Computed values

CdZnTe2 [I-42d], carriers: electrons
functional: full matrix elements in PBEsol, on HSE06's bands
electron mobility calculated with full electron–phonon matrix elements: 1400 cm²/Vs

AgBSe2 [I-42d, No. 122]
functional: r²SCAN+rVV10
crystal density: 6.10 g/cm3
formation energy ΔEcp relative to the most competing phases: 45 meV/atom
crystal binding energy relative to isolated atoms: 3.85 eV per atom

Mg2PN3 [Cmc21]
functional: r²SCAN's bands fitted to HSE06's (with spin-orbit coupling)
input bandgap (HSE06+SOC): 5.09 eV

BaTi6O13 [P-1], gap: HSE06, wavelength: 589, thickness: 500
functional: an independent-particle absorption spectrum (r²SCAN, shifted to HSE06's gap)
calculated absorption onset offset E_onset − Eg: 0.12 eV
refractive index at a wavelength of 589 nm: 2.34
birefringence at a wavelength of 589 nm: 0.061